DFT results

scandium zirconium germanide (ScZrGe) [Pnma, #62]
functional: DFT (r2SCAN)
magnetic moment: 0.0 μB/atom

InGaTe2 [C2/m]
functional: DFT (r2SCAN)
density: 5.27 g/cm^3
decomposition energy (negative if stable): 19 meV/atom
atomization energy per atom: 2.89 eV per atom

lithium nickel oxide (Li7Ni3O10) [C2/m, #12]
functional: r2SCAN+U
formation enthalpy: -1.6 eV per atom

SnCs2Sb2S6 [P-3, #147]
functional: r2SCAN+rVV10
bulk modulus B_0: 31 GPa

PbBPO5 (lead borophosphate) [P3_121, #152]
functional: hybrid DFT (HSE06)
calculated band-gap energy: 6.0 eV

thallium copper manganese telluride (TlCuMn2Te4) [Ima2, #46]
functional: r2SCAN+rVV10
V/N: 26 Å³/atom

RbSb2F7 [C2/m, #12]
functional: DFT (r2SCAN)
formation enthalpy: -2.6 eV per atom

Y2Hf2O7 (yttrium hafnate) [Cm, #8]
functional: DFT (r2SCAN)
V/N: 13 Å³/atom

ordered Cs0.2Rb0.8Br [Cmcm, #63]
functional: DFT (r2SCAN)
magnetic moment: 0.0 μB/atom

PbMnO4B [Pnma, #62]
functional: r2SCAN+U
density: 6.40 g/cm^3
decomposition energy (negative if stable): -29 meV/atom

NaEuMo2O8 (sodium europium double molybdate) [P-3m1, #164]
functional: DFT (r2SCAN)
formation enthalpy: -2.4 eV per atom

ZrFeCo4 intermetallic [F-43m, #216]
functional: DFT (r2SCAN)
V/N: 13 Å³/atom